{"formula": "Co3Ni4", "sg": "I4/mmm", "case": "under 6 GPa pressure", "xc": "PBEsol", "lattice constant a [Å]": 2.418, "lattice constant c [Å]": 24.19, "density [g/cm³]": 9.664, "mean distance to the nearest neighbour [Å]": 2.418, "shortest distance from Ni to its first shell of neighbours [Å]": 2.418, "longest distance from Ni to its first shell of neighbours [Å]": 2.451}
{"formula": "NpSb", "sg": "P4/mmm", "xc": "PET-OMat-S (machine-learned potential)", "elastic constant C44 [GPa]": 18.88, "Poisson's ratio (Hill average)": 0.341, "longitudinal speed of sound in a polycrystal [km/s]": 2.889, "transverse speed of sound in a polycrystal [km/s]": 1.419, "elastic Debye temperature [K]": 160.5}